Computed values

Crystal; Symmetry; Case; Theory; Result
YSc5InN7; Cm; neutral Li interstitial, 28-atom cell, from the pure elements; MACE-MPA-0 (machine-learned potential); E_f 2.00 eV
Sr3LaPt8; Cm; neutral La-on-Sr antisite defect (La_Sr) (next to 1 La, 12 Pt and 3 Sr), 36-atom cell; PBEsol; mean density of states in a window of roughly ±0.4 eV centred on E_F 0.591 states/eV per atom
Pt5Ni4 (0 0 1); C2/m; 7.6 Å film; HSE06; computed band gap 0.00 eV
Zr4Ti3N7; P-1; neutral Zr-on-Ti antisite defect (Zr_Ti) (site 1 of 2), 28-atom cell; HISS; mean density of states in a window of roughly ±0.4 eV centred on E_F 0.300 states/eV per atom